Crystal	System	Theory	Remark	ΔE_seg (reference: same defect in bulk Si, < 0 favors segregation) [eV]
diffusion of the interstitial H along the Σ19 (331)[1-10] symmetric tilt grain boundary in diamond-cubic Si	charge 0	DFT-PBEsol	not checked against measurements	-0.32